Calculated properties

Q: What does r2SCAN+rVV10 give for Na2PuSe3 (space group C2/m)?
A: The mean Bader charge (Na) is 0.86 e, the mean Bader charge (Pu) is 1.84 e and the mean Bader charge (Se) is -1.18 e.

Q: What does r2SCAN+U give for Bi3CoO7 (space group Ama2)?
A: The electrons per atom (filled shells, O 2p) is 5.0 and the band centre from the valence band top (filled shells, O 2p) is -3.26 eV.

Task: estimate the r2SCAN+rVV10 result for RbCuRhCl6 (space group C2, #5).
Answer: site moments (Cu) 0.59 μB and site moments (Rh) 0.03 μB

Q: What does r2SCAN give for Ca3Nd2UN6 (space group C2/m, #12)?
A: The volume is 16 Å³ per atom.

Task: estimate the r2SCAN+rVV10 result for GaPSe4 (space group P21/c, #14).
Answer: elastic constant (C46) -2.0 GPa

Task: estimate the r2SCAN result for CsNaNbOF5 (space group Pbcn).
Answer: mean Bader basin volume (Cs) 35.3 Å³, mean Bader basin volume (Na) 8.2 Å³, mean Bader basin volume (Nb) 9.0 Å³, mean Bader basin volume (O) 18.9 Å³ and mean Bader basin volume (F) 16.5 Å³

Q: What does r2SCAN give for Sr2Au7Bi (space group P-4m2, #115)?
A: The volume is 24 Å³ per atom.

Q: What does r2SCAN give for Na2Pd3Si (space group R-3m)?
A: The field gradient Vzz (Na) is 0.25 ×10²¹ V/m², the field gradient's asymmetry (Na) is 0.00, the quadrupole coupling size (Na) is 0.623 MHz, the highest NQR line (Na) is 0.312 MHz, the field gradient Vzz (Pd) is -11.4 ×10²¹ V/m² and the field gradient's asymmetry (Pd) is 0.52.